GeSnO₄(001) slab [P2₁/c], t_film = 10.3 Å by SevenNet-0+D3(BJ) (machine-learned potential) → surface formation energy 1.53 J/m2